First-principles data

With DFT (r2SCAN), we obtain for the Ti-doped (10-12)[1-210] symmetric tilt GB in hcp Ru (solute at the most compressed Ru site of the GB, 1 atom per 0.69 nm²) (remark: this method missed its lab check) an energy of the segregated solute minus that of the solute on a substitutional site in bulk Ru of -0.23 eV. With DFT-PBEsol, we obtain for the band of the Si-H stretch of SiH3 bonded to O (the lower in wavenumber of 2 such; one mode per cell) at the reacting site before the step O-H* + O-SiH3* → (O)2SiH2* + H2 (earlier: SiH3(NiPr2) binds at O-H and loses NiPr2 as HNiPr2) on amorphous SiO2 with 4.1 OH per nm² (1.5 nm² cell) (remark: not checked against measurements; one small patch, and a learned potential made the glass; rough, from few k-points) an I_IR per cell (in-plane, x + y) of 220 km/mol. Calculations on the reaction GeH3Cl(g) → GeH3* + Cl* (dissociative adsorption) at the two atoms of one dimer (bare Si and bare Si) on otherwise saturated H/Si(001)-(2×1) surface (periodic cell with a 2.36 nm² cross section) with transition-state theory on r2SCAN+rVV10 (remark: this method missed its lab check on barriers) yield a log10 of the pseudo-first-order rate constant (s⁻¹) for reaction of a free site with the gas at 1 Torr and 400 °C of 4.5, a log10 of the pseudo-first-order rate constant (s⁻¹) for reaction of a free site with the gas at 1 Torr and 600 °C of 4.0, a log10 of the pseudo-first-order rate constant (s⁻¹) for reaction of a free site with the gas at 1 Torr and 800 °C of 3.7, a log10 of the pseudo-first-order rate constant (s⁻¹) for reaction of a free site with the gas at 1 Torr and 1000 °C of 3.5, a log10 of the rate constant (s⁻¹) for reaction from the adsorbed state at 400 °C of 11.6 and a log10 of the rate constant (s⁻¹) for reaction from the adsorbed state at 600 °C of 11.8. With r2SCAN ΔSCF, we obtain for a complex of an O monovacancy and a substitutional Ti impurity at the Hf site in monoclinic hafnia [P2_1/c] (charge +2, on the O site with 3 Hf at 2.04 to 2.14 Å, atom: O with 1 Ti at 1.90 Å and 2 Hf at 2.18 to 2.19 Å, 1.9 Å from the defect) (remark: such values missed their lab check) an O 1s core-level shift relative to the same site in the perfect crystal of 0.51 eV, an O 1s core-level binding energy shift relative to the average over O sites in the perfect crystal of 0.27 eV, an initial-state contribution to the O 1s core-level shift relative to the same site in the perfect crystal of 0.89 eV and a final-state term of the O 1s CLS (referenced to the equivalent site in the defect-free bulk) of -0.38 eV. Calculations on the reaction MoCl5 → MoCl4* + Cl* at a full inhibitor layer of benzotriazole (bound by benzotriazole → C6H5N3*; 2.0 per nm²) on bare (110) face of molybdenum (lateral cell area: 1.54 nm²) with rev-vdW-DF2//r2SCAN+rVV10 (remark: not checked against measurements; the inhibitors move aside, over an unknown barrier) yield a reaction energy from the separated reactants to the adsorbed products of -4.14 eV. Calculations on a Mo atom (in ClMoO2; bonded to 2 O and Cl, and to 2 O of the surface) of the adsorbed product of the step O-H* + MoO2Cl2 → O-MoO2Cl* + HCl on amorphous InGaZnO4 with 6.9 OH groups/nm² (coverage 0.86 × 10¹⁴ cm⁻²) with r2SCAN ΔSCF on r2SCAN+rVV10 geometries (remark: its lab check passed, but had no case like this; one small patch, and a learned potential made the glass; the surface is metastable, as it has a lower form; its calibration, in a metal, may not carry over; the product may have lower forms; less sure, as electrons probably drifted into a level that the hole pulls down; functionals disagree widely; less sure for a transition metal in a compound) yield a binding energy E_b of the molybdenum 3d5/2 level with respect to the vacuum level of the surface without adsorbates (calibrated to one measured line) of 237.40 eV. With HSE06-D3(BJ)//r2SCAN+rVV10, we obtain for the reaction B2H6(g) → BH3* + BH3(g) (dissociative adsorption; one BH3 stays on the Si atom) at the two atoms of one dimer (bare Si and bare Sb) on otherwise H-saturated Si(001)(2×1) (2.36 nm² slab cell) (remark: r2SCAN+rVV10 missed its lab check on barriers; no saddle was found; other bonds change too; the surface rearranged as it relaxed) an activation barrier from the start of the path of 1.51 eV and an effective energy barrier including the desorption step (largest climb from any state to any later state) of 1.51 eV. With DFT (r2SCAN), we obtain for an O atom (neighbours Ga at 1.92 Å (which has 5 O), Zn at 1.98 Å (5 O), Zn at 1.98 Å (4 O), Ga at 2.14 Å (4 O); 2.7 Å from the defect) at an O vacancy (charge 0; the missing O was bonded to 1 In, 1 Ga and 2 Zn; nearest metals Ga at 1.7 Å, In at 1.9 Å, Zn at 2.0 Å, Zn at 2.6 Å and Ga at 2.8 Å) in amorphous mixed oxide of indium, gallium and zinc in the atomic proportions 2:1:3 (remark: such values missed their lab check; a learned potential made the glass; it may ionize in a larger cell) an electric quadrupole coupling constant C_Q of the O-17 nucleus of 2.88 MHz and an EFG tensor asymmetry of 0.20. With DD-r2SCAN, we obtain for a substitutional Au impurity at the Ga site in beta-gallium(III) oxide [C2/m] (charge-state-specific ground-state geometry) (remark: not checked against measurements) a defect relaxation volume in charge state +1 at E_F = E_VBM of 5.8 Å3 and a V_rel (q = +1, E_F = CBM) of 13.0 Å3. Calculations on gaseous SnFI2⁻ (singlet, anion of: fluorodiiodotin) with ωB97X-D3(BJ) yield a Sn–F interatomic distance of 1.987 Å, a centre-to-ligand Sn–I distance of 2.802 Å, a minimum F-Sn-I angle of 95 °, a maximum F–Sn–I valence angle of 96 ° and an I-Sn-I bond angle of 97 °. Calculations on the reaction Al(C2H5)2(Cp)* → Al(C2H5)2* + (Cp)* on Al/Rh-terminated RhAl(110) with rev-vdW-DF2 (remark: this method puts whole depositions too far uphill) yield an energy of reaction with all species adsorbed separately of 0.10 eV. Calculations on wurtzite-type AlN substituted with zinc on 6.25% of the cation sites and compensating nitrogen vacancies on 2.08% of the nitrogen sites (zero stress, single Al45Zn3N47 SQS, homogeneous polarization switching via the nonpolar h-BN-like phase) with DFT-PBEsol (remark: not checked against measurements) yield a barrier height for polarization switching of 166.6 meV per formula unit and a total energy change on polarization reversal with the dopant configuration frozen of 2.3 meV per formula unit. With LAK on r2SCAN geometries, we obtain for an O atom (neighbours Zn at 2.03 Å (which has 4 O), In at 2.19 Å (4 O), In at 2.21 Å (5 O), In at 2.23 Å (5 O); 3.51 Å from the defect) at an O vacancy (charge +1; the missing O was bonded to 3 In; nearest metals In at 2.1 Å, In at 2.2 Å, In at 2.3 Å, Ga at 3.0 Å and Ga at 3.4 Å) in amorphous mixed oxide of indium, gallium and zinc in the atomic proportions 3:2:1 (remark: a learned potential made the glass; it may ionize in a larger cell; this form is never the stable one in HSE06) a spin-up minus spin-down s-electron count in the atomic PAW sphere of 0.006 electrons and a p-orbital spin population in the atom's PAW sphere of 0.039 electrons. Calculations on hexagonal cuprous phosphide [P6_3cm] (r2SCAN lattice parameters and atomic positions) with hybrid DFT (HSE06) yield a specific Sharvin conductance, (0001) plane of 0.0834 ×10¹⁵ S/m², a specific Sharvin conductance, (10-10) plane of 0.0895 ×10¹⁵ S/m², a specific Sharvin conductance, (11-20) plane of 0.0903 ×10¹⁵ S/m² and a specific Sharvin conductance, (10-11) plane of 0.0880 ×10¹⁵ S/m². Calculations on the OH adsorbate on Rh(111) precovered with acetylacetonate (acac) at an areal density of 1.9 nm⁻² (1.57 nm² cell, acac: acetylacetonate) with rev-vdW-DF2 yield a shortest interfacial O–Rh bond, adsorbate O to surface Rh of 2.12 Å and an O-H bond length of the adsorbed species of 0.99 Å. With DFT (r2SCAN), we obtain for interstitial H near the interface of SiO2 on 4H-SiC(1-100) (2.0 Å into the 4H-SiC from interface 1, bonded to 1 C + 1 Si at charge +1, bonded to 1 C at charge -1) (remark: one site in one model; the same calculation in HSE06 missed its lab check) a disproportionation energy U_eff for 2 D^q → D^(q+1) + D^(q−1), q = 0 of -0.24 eV. Calculations on the Langmuir–Hinshelwood reaction between Al(N(CH3)2)3* and TiI4* giving Al(N(CH3)2)3I* and TiI3* on an Al-terminated γ-TiAl(110) slab with rev-vdW-DF2 (remark: the program warned about an electronic state; close to its periodic image, so may depend on the cell's size) yield a d(Ti–I) at the transition state for the bond being cleaved of 2.94 Å, an Al-I separation at the saddle point for the nascent bond of 3.37 Å, a magnitude of the imaginary frequency at the transition state in the rigid-slab approximation of 24 1/cm, a net charge on the adsorbate at the saddle point (Bader partitioning) of -1.90 e and a ΔZPE‡ (forward) of 0.02 eV. With harmonic transition-state theory on rev-vdW-DF2, we obtain for the reaction Ir(hfac)(CO)2* + O* → Ir(CF3C(O)CC(CF3)O)(CO)2* + OH* on Ir(211) (hfac: hexafluoroacetylacetonate) (remark: this method missed its lab check on barriers) a log10 of the forward reaction rate per site in s⁻¹ at unit coverages and 200 °C of -9.4, a log10 of the forward reaction rate per site in s⁻¹ at unit coverages and 300 °C of -5.5, a log10 of the forward reaction rate per site in s⁻¹ at unit coverages and 400 °C of -2.7 and a log10 of the site-normalized backward rate constant in s⁻¹ at unit coverages, 300 °C of -4.1. Calculations on the reaction Si(CH3)(N(C(CH3)(NCH(CH3)2))(CH(CH3)2))* → iPr-amd* + SiCH3* on Cu(111) (iPr-amd: N,N'-diisopropylacetamidinate) with r2SCAN+rVV10//rev-vdW-DF2 (remark: the same calculation in rev-vdW-DF2 missed its lab check) yield an activation energy from the adsorbed reactant of 0.42 eV. Calculations on tetragonal Ir3Si [I4/mcm] (r2SCAN lattice parameters and atomic positions) with r2SCAN + Boltzmann transport with a constant relaxation time (remark: this method missed its lab check on Hall coefficients for a constant mean free path; the mean Hall coefficient's sign depends on the scattering that is assumed) yield a low-field Hall coefficient R_0 for H ∥ a at T = 295 K of -0.185 ×10⁻¹⁰ m³/C, a low-field ordinary Hall coefficient R_H at 295 K for B ∥ c of -0.417 ×10⁻¹⁰ m³/C and a direction-averaged initial slope dρ_H/dB of the ordinary Hall resistivity at 295 K (negative if electron-like) of -0.262 ×10⁻¹⁰ m³/C. Calculations on an O atom (neighbours Zn at 1.92 Å (which has 4 O), In at 2.07 Å (5 O), In at 2.10 Å (6 O), In at 2.42 Å (6 O); 1.86 Å from the defect) at an O vacancy (charge +2; the missing O was bonded to 3 In and 1 Zn; nearest metals Zn at 1.9 Å, In at 2.3 Å, In at 2.6 Å, In at 2.7 Å and In at 3.2 Å) in amorphous oxide of In and Zn in the atomic ratio 2:1 with HSE06 ΔSCF on r2SCAN geometries (remark: not checked against measurements; a learned potential made the glass; without the cell's charged background, about 0.2 eV higher per unit of positive charge) yield an O 1s core-level shift (CLS) from the mean O binding energy in the pristine film of 0.81 eV. Calculations on surface decomposition of SiHN(CH3)2* to SiN(CH3)2* + H* on the Si termination of CoSi2(111) with harmonic transition-state theory on optB88-vdW//rev-vdW-DF2 (remark: the same calculation in rev-vdW-DF2 missed its lab check on barriers) yield a log10(k_f/s⁻¹) at 200 °C of 6.5, a log10(k_f/s⁻¹) at 300 °C of 7.7, a log10(k_f/s⁻¹) at 400 °C of 8.5 and a log10 of the site-normalized backward rate constant in s⁻¹ at unit coverages, 300 °C of 7.8. With r2SCAN-D4//ωB97X-D3(BJ), we obtain for gaseous Ni(allyl)2 (name: bis(allyl)nickel) (remark: not checked against measurements) a vertical ionization energy of 7.47 eV, an EA_ad of -0.06 eV and a vertical detachment energy of the anion of 0.91 eV. With ωB97M-V//ωB97X-D3(BJ), we obtain for the gas-phase dissociative electron attachment e⁻ + Hdmpd → CH3CCHC(CH2)CH3 + CH3⁻ (parent molecule: 2,4-dimethyl-1,3-pentadiene) (remark: not checked against measurements) an E_th (thermochemical, 0 K) of 4.05 eV.